Computed values

Q: What does DFT (r2SCAN) give for the (001) surface of Mg₇Sn (space group I4/mmm, No. 139) (outermost layer MgSn, subsurface 2 Mg and, on the other side, outermost layer 2 Mg, subsurface 2 Mg and 2 Mg)?
A: The average surface formation energy is 0.71 J/m2 and the mean tensile surface stress averaged over in-plane directions is 1.3 N/m.

Q: What does DFT (r2SCAN) give for ordered MgSn₀.₅Ge₀.₅N₂ (space group Pmn2₁, No. 31)?
A: The closest Ge–N contact distance is 1.86 Å, the closest Mg–N contact distance is 2.05 Å and the closest Sn–N contact distance is 2.05 Å.

Q: What does hybrid DFT (HSE06) give for the (103) surface of BiInS₃ (space group Pnma, No. 62) (outermost layer S, subsurface 3 S, from the bulk band edges)?
A: The VBM depth below vacuum is 6.89 eV.

Task: estimate the hybrid DFT (HSE06) result for the (201̄) surface of Cu₂ZrTe₂S (space group C2/m, No. 12) (outermost layer TeS, subsurface Zr, from the bulk band edges).
Answer: VBM depth below vacuum 4.80 eV

Task: estimate the r2SCAN with HSE06 band edges result for N vacancy in Li2Mg2P3O9N (space group P213).
Answer: zero-phonon line (ZPL) for hole capture at q = 0 4.55 eV, reorganisation energy λ for hole capture by a centre of charge 0 2.75 eV, ⟨ħω⟩ (h⁺ capture, initial q = 0) 48 meV, classical NMP hole-capture barrier (initial charge state 0) 0.30 eV, luminescence peak if a centre of charge 0 captures a hole radiatively 1.80 eV and emission FWHM at 300 K for hole capture in charge state 0 1.00 eV

Q: What does r2SCAN with HSE06 band edges give for a native oxygen interstitial in RbDyO₂ (space group R3̄m, No. 166) (remark: further charges may be stable)?
A: The zero-phonon line (ZPL) for hole capture at q = -2 is 3.15 eV, the reorganisation energy λ for hole capture by a centre of charge -2 is 1.34 eV, the ⟨ħω⟩ (h⁺ capture, initial q = -2) is 36 meV, the lower bound on the Huang–Rhys factor S for hole capture in charge state -2 is 37.8, the classical NMP hole-capture barrier (initial charge state -2) is 0.61 eV and the luminescence peak if a centre of charge -2 captures a hole radiatively is 1.80 eV.

Q: What does DFT (r2SCAN) give for a self-trapped electron in CoSbS₃ (space group Pnma, No. 62) (remark: no self-trapped carrier was found)?
A: The polaron self-trapping energy is 0.00 eV.

Q: What does r2SCAN with HSE06 band edges give for an aluminum antisite on the calcium site in CaAl₂O₄ (space group P2₁/m, No. 11)?
A: The emission FWHM at 300 K for hole capture in charge state 0 is 0.83 eV.

Task: estimate the r2SCAN+rVV10 with HSE06 band edges result for fluorine at the sulfur position in WSeS (space group P3̄m1, No. 164).
Answer: PL FWHM (300 K, electron capture, initial charge +1) 0.33 eV

Task: estimate the DFT (r2SCAN) result for a self-trapped electron in CaO₂ (space group C2/c, No. 15).
Answer: polaron self-trapping energy 2.43 eV, level depth from the CBM (E_CBM − E) 4.03 eV and lattice deformation energy 1.60 eV

Q: What does r2SCAN+rVV10 with HSE06 band edges give for Sc on Be's site in α-BeCl2 (space group Ibam) (in the growth that favours it most)?
A: The defect formation energy ΔHD,q (q = +1, EF = EV) is -1.97 eV, the defect formation energy ΔHD,q (q = 0, EF = EV) is 2.36 eV, the defect formation energy ΔHD,q (q = -1, EF = EV) is 8.96 eV, the defect formation energy ΔHD,q (q = -2, EF = EV) is 16.70 eV and the defect formation energy ΔHD,q (q = -3, EF = EV) is 25.53 eV.

Task: estimate the r2SCAN with HSE06 band edges result for a native gallium interstitial in CaGa₂Se₄ (space group Fddd, No. 70) (remark: further charges may be stable).
Answer: zero-phonon line (ZPL) for electron capture at q = +3 2.48 eV, E_rel (e⁻ capture at q = +3) 1.06 eV, mean phonon energy Eph for capture of an electron by the +3 charge state 13 meV, lower-bound Huang-Rhys factor for capture of an electron by the defect with charge +3 80.4, classical electron capture barrier for charge state +3 0.47 eV and emission peak energy for radiative electron capture in charge state +3 1.42 eV